{"formula": "dimerized Si0.5Ge0.5(100)-(2×1) with all dimer atoms singly capped by hydrogen", "case": "etch step (*Ge)(*Si)(*SiH)GeH + HF(g) → (*Ge)(*Si)GeHF + *SiH2 (HF breaking the Ge-Si dimer bond), initial d(Ge–H) = 1.54 Å, d(Ge–Si) = 2.40 and 2.46 Å, d(Ge–Ge) = 2.44 Å at the reacting Ge, cleaved bond 2.46 Å, cell area 1.22 nm²", "xc": "r2SCAN+rVV10", "remark": "this method missed its lab check on barriers; one random arrangement of the alloy", "ΔE‡ relative to the adsorbed reactants [eV]": 1.57, "ΔETS vs. isolated reactants [eV]": 1.33, "ΔE‡_rev [eV]": 1.81, "ΔE‡_overall (maximum of Ej − Ei with state j after state i) [eV]": 1.57}
{"formula": "clean silicon (001) 2×1 surface under an equibiaxial in-plane strain of +1.5%", "case": "reaction SiH2Cl2(g) → SiHCl2* + H* (dissociative adsorption) at the two atoms of one dimer (bare Si and bare Si), 2.44 nm² surface cell", "xc": "RPBE//r2SCAN+rVV10", "remark": "r2SCAN+rVV10 missed its lab check on barriers", "forward reaction barrier from the adsorbed state [eV]": 0.06}
{"formula": "Ge(111) surface with each topmost Ge atom bonded to one H atom", "case": "etch step (*Ge)GeHCl2 → *GeCl + GeHCl(g) (GeHCl leaving), 1.25 nm² surface cell", "xc": "r2SCAN+rVV10", "remark": "this method missed its lab check on barriers; a lower path may exist; the saddle may be that of another motion", "energy barrier [eV]": 1.42, "ΔE‡_rev (from an intermediate) [eV]": 0.41, "overall Ea (max. rise from any state to a later one, incl. desorption) [eV]": 1.78}
{"formula": "(0001) face of β-Si3N4 bearing 6.0 NH2 and 6.0 NH per 100 Å²", "case": "reaction Si-N-H* + AlMe3 → Si-N-AlMe2* + CH4 (next cycle's ligand exchange; following N-H* + SiCl4 → N-SiCl3* + HCl and then N-SiCl3* + NH3 → N-SiCl2(NH2)* + HCl and then N-SiCl2(NH2)* + NH3 → N-SiCl(NH2)2* + HCl and then N-SiCl(NH2)2* + NH3 → N-Si(NH2)3* + HCl; the grafted Si is bonded to one NH of the surface), 1.50 nm² supercell", "xc": "HSE06-D3(BJ)//r2SCAN+rVV10 with a ωB97M-V cluster correction", "remark": "r2SCAN+rVV10 missed its lab check on barriers", "barrier height ΔE‡ referenced to the adsorbed reactant state [eV]": 1.40, "ΔETS (vs. separated reactants) [eV]": -0.18, "reverse activation energy relative to the adsorbed products [eV]": 2.00}
{"formula": "ScF3(100) at its fivefold site", "case": "ligand transfer F* + Sn(acac)2 → acac* + SnF(acac), which hands acac to a top Sc atom (originally bonded to 5 F), 1.62 nm² surface cell", "xc": "rev-vdW-DF2//r2SCAN+rVV10", "remark": "r2SCAN+rVV10 missed its lab check on barriers; a higher saddle may lie on the way; a lower path may exist; the saddle covers only a later part of the step", "activation energy referenced to the starting configuration of the path [eV]": 0.27, "ΔETS (relative to the separated reactants) [eV]": -1.17}
{"formula": "SiO2(101) surface (α-cristobalite) bearing 4.9 OH/nm² as single silanols", "case": "reaction O-Mn(iPr-amd)* + H2O + H2O → O-Mn(OH)* + HiPr-amd + H2O (co-reactant's ligand exchange; following O-H* + Mn(iPr-amd)2 → O-Mn(iPr-amd)* + HiPr-amd; the grafted Mn is bonded to one O and one OH of the surface; iPr-amd = N,N'-diisopropylacetamidinato), 1.63 nm² surface cell", "xc": "RPBE//r2SCAN+rVV10", "remark": "r2SCAN+rVV10 missed its lab check on barriers; a barrierless path may exist; a lower path may exist", "forward reaction barrier from the adsorbed state [eV]": 0.32, "energy of the transition state above the separated reactants [eV]": -0.10, "reverse activation energy from the adsorbed products [eV]": 0.59, "effective energy barrier including the desorption step (largest climb from any state to any later state) [eV]": 0.54}
{"formula": "uncovered amorphous Al2O3 surface", "case": "ligand transfer O* + MoF6 → O-MoF5* + F*, which hands F to a top Al atom (originally bonded to 3 O), 1.11 nm² surface cell", "xc": "HSE06-D3(BJ)//r2SCAN+rVV10", "remark": "not checked against measurements; a higher saddle may lie on the way; a ligand has nearly transferred in the adsorbed state; one patch of a glass that a learned potential made", "intrinsic barrier from the adsorbed state [eV]": 0.13}
{"formula": "Al-adatom (2 × 2) structure of the clean AlN(0001) surface", "case": "reaction AsH3(g) → AsH2* + H* (dissociative adsorption; AsH2 goes to the Al rest atom and H to the Al adatom) at an adatom and the nearest rest atom (bare Al and bare Al), 1.00 nm² supercell", "xc": "r2SCAN+rVV10", "remark": "this method missed its lab check on barriers; one fragment hasn't reached its own site", "barrier height ΔE‡ referenced to the adsorbed reactant state [eV]": 0.51, "ΔETS (vs. separated reactants) [eV]": -0.65}
{"formula": "bare m-HfO2(-111)", "case": "reaction InMe3 → InMe2* + Me* (dissociative adsorption), 1.31 nm² supercell", "xc": "r2SCAN+rVV10", "remark": "this method missed its lab check on barriers; the saddle may be that of another motion", "barrier height ΔE‡ referenced to the adsorbed reactant state [eV]": 0.29, "ΔETS (vs. separated reactants) [eV]": -1.30, "ΔE‡_rev [eV]": 0.10}
{"formula": "bare anatase TiO2(001)", "case": "etch step COF2(g) → COF (on 1 O and 1 Ti) + F (on 1 Ti) (COF2 breaking its C-F bond), 1.28 nm² cell", "xc": "HSE06-D3(BJ)//r2SCAN+rVV10", "remark": "not checked against measurements; a barrierless path may exist; a higher saddle may lie on the way; the path starts from an adduct; the saddle covers only a later part of the step; the surface is metastable, as it has a lower form", "intrinsic barrier from the adsorbed state [eV]": 0.71, "ΔETS (relative to the separated reactants) [eV]": -1.92}
{"formula": "adsorbate-free AlSb(110)", "case": "reaction H2S(g) → SH* + H* (dissociative adsorption; SH goes to the Al atom and H to the Sb atom) at two bonded surface atoms (bare Al and bare Sb), 1.61 nm² surface cell", "xc": "rev-vdW-DF2//r2SCAN+rVV10", "remark": "r2SCAN+rVV10 missed its lab check on barriers", "forward reaction barrier from the adsorbed state [eV]": 0.80, "energy of the transition state above the separated reactants [eV]": -0.09, "backward reaction barrier [eV]": 0.64}
{"formula": "clean Y2O3(111) surface of the bixbyite phase", "case": "ligand transfer O* + BF3 → O-BF2* + F*, which hands F to a top Y atom (originally bonded to 5 O), 1.94 nm² surface cell", "xc": "ωB97M-V//r2SCAN+rVV10", "remark": "not checked against measurements; the ligand ends on another atom", "intrinsic barrier from the adsorbed state [eV]": 0.48, "ΔETS (relative to the separated reactants) [eV]": -2.49, "backward reaction barrier [eV]": 0.52}